With DFT (PBE), we obtain for MoN₂Nb (space group P3̄m1, trigonal) ((101̄0) in-plane biaxial strain of +1.2%) a calculated energy band gap of 0.00 eV.
Calculations on Ba₃O₆W (space group Fm3̄m, cubic) with HSE06@PBE yield a calculated energy band gap of 4.32 eV.
Calculations on ZrSiC2 (space group R3m) with optB88-vdW (remark: doubtful: it includes the strain energy of another functional's geometry) yield a formation energy from the elements of -0.08 eV atom⁻¹.
With r2SCAN meta-GGA, we obtain for In₂Tl (space group P6/mmm, hexagonal) (remark: doubtful) an electronic DOS in a window of about ±0.2 eV centered on the Fermi energy of 0.509 states/eV per atom and an average Fermi velocity of 9.490 10⁵ m/s.
Calculations on an isolated sheet of BiCl₄Li with DFT-LDA yield an ionization energy of 7.36 eV.
Calculations on HfO₆PbSnSr (space group Pmmm, orthorhombic) (external pressure of 3 GPa) with DFT (PBE) yield a frequency of the lowest Γ-point optical mode (negative values denote imaginary frequencies) of -153.2 cm^-1.
Calculations on ordered Sn₀.₅Ge₀.₅Se₀.₅Te₀.₅ (space group Pm, monoclinic) (external pressure of 1.5 GPa) with HSE06@PBE yield a calculated energy band gap of 0.37 eV.
Calculations on AsPPbSn (space group R3m, rhombohedral) with PBE+D3(BJ) yield a V/N of 32.4 Å^3/atom.
Calculations on C₄Si₃Zr (space group P3m1, trigonal) with GFN1-xTB (tight binding) (remark: without LO-TO splitting) yield an ω_max(Γ) of 821 cm^-1.
Calculations on ordered Ba₀.₅Sr₀.₅Pt₅ (space group P6/mmm, hexagonal) ((0001) in-plane biaxial strain of +2%) with DFT (PBE) yield an electronic DOS in a window of about ±0.4 eV centered on the Fermi energy of 0.779 states/eV per atom, an energy relative to the unstrained structure of 9.785 meV/atom and a mean biaxial stress (tension positive) of 3.850 GPa.
With DFT (PBEsol), we obtain for Pb5S3Te2 (space group R-3m) (+0.8% biaxial strain in the (0001) plane) a V/N of 28.8 Å^3/atom.
With PW91, we obtain for Ti2Nb3N5 (space group P-6m2) an electronic DOS in a window of about ±0.2 eV centered on the Fermi energy of 0.483 states/eV per atom.